Simulation summary

Calculations on a Co_i center in β-As2Te3 in R-3m with the study of a defect (r2SCAN+rVV10, against HSE06's band edges) yield a defect's formation energy in mid-gap, under the growth that favours it of 1.99 eV and an interstitial's formation energy in mid-gap, from its element of 0.77 eV.
With HSE06 hybrid DFT, we obtain for Ca1 Mo5 O8 in P21/c a formation energy of -2.0 eV per atom.
Calculations on Pt1 Sb1 Te1(100) in P213 with r2SCAN+rVV10 yield a surface energy of 0.6 J/m².
Calculations on Bi1 S6 Sb3 in P21/m with HSE06+D3 yield a calculated band gap of 1.3 eV.
Calculations on tetradymite Bi14Te13S8 with HSE06+D3 yield a calculated band gap of 0.6 eV.
With r2SCAN meta-GGA, we obtain for Ru2 Ta1 Y1(311) in Fm-3m a surface energy of 2.2 J/m².
With AMSET in r2SCAN with spin-orbit coupling, we obtain for Ba4 Hf1 O6 in R-3c (temperature: 300, carriers: electrons, doping: 19) a mobility of electrons at 300 K by AMSET of 2 cm²/(V s), a Seebeck coefficient with 10¹⁹ electrons per cm³ at 300 K by AMSET of -388 μV/K and a peak power factor with electrons at 300 K by AMSET of 9.7 μW/(cm K²).
With r2SCAN meta-GGA, we obtain for Ir2 Pd1(013) in Immm (slab: large) an adsorption energy of O by r2SCAN of 0.37 eV.
Calculations on B6 Co20 Ti3(111) in Fm-3m with r2SCAN meta-GGA yield a work function of 4.6 eV.
With r2SCAN meta-GGA, we obtain for δ-Gd2Si2O7(310) in Pnma a surface energy of 1.2 J/m².
With HSE06 hybrid DFT, we obtain for In4 S2 Se3 in P21/m a calculated band gap of 1.0 eV.
With r2SCAN+rVV10, we obtain for Ba3 O8 Ti3 in C2/m a formation energy of -3.3 eV per atom.
With HSE06 hybrid DFT, we obtain for Au1 Bi2 Nd1 O4 in P4/mmm (remark: 4f levels left out) a calculated least direct gap of 1.20 eV and a calculated band gap with spin-orbit coupling of 1.07 eV.
Calculations on the (001) surface of Nd3Ag4Sn4 in Immm with r2SCAN meta-GGA yield a surface energy of 1.2 J/m².
With r2SCAN meta-GGA, we obtain for Fe5 Ni4 in I4/mmm (elements: metals) an energy of the cheapest swap of two unlike atoms of 0.34 eV.
Calculations on In5 Pd2 Sr1(100) in Immm with r2SCAN meta-GGA yield a surface energy of 0.8 J/m².
With r2SCAN meta-GGA, we obtain for Lu1 Pd3(110) in Pm-3m a work function of 4.2 eV.
With r2SCAN+U, we obtain for Mg2 Mn1 O6 Sb1 in P1 a shear modulus of 91 GPa and a Young's modulus of 230 GPa.
With HSE06+D3, we obtain for Ag2 Ge1 Hg1 S1 Se3 in Cm a calculated least direct gap of 0.85 eV, a calculated band gap with spin-orbit coupling of 0.78 eV, a density of 6.42 g/cm³ and an energy above competing phases of 24 meV/atom.
Calculations on spinel Na2WO4 with r2SCAN+rVV10, averaged at 300 K yield a mean hole mass of 6.86 mₑ.
With an estimate of Ce³⁺'s light (r2SCAN+U ΔSCF and a learned potential's force constants, scaled to measurement), we obtain for Na2CaP2O7 in P-1 an estimated energy of Ce³⁺'s 5d-4f emission of 3.84 eV.
With HSE06 hybrid DFT, we obtain for Ge1 In2 N4 Zn1 in Pmn21 a calculated least direct gap of 1.74 eV.
With HSE06 hybrid DFT, we obtain for K2 Te2 in P63/mmc a calculated band gap of 1.4 eV.
Calculations on Co8 Mn1 in I4/mmm with r2SCAN meta-GGA yield an energy of the cheapest swap of two unlike atoms of 0.04 eV.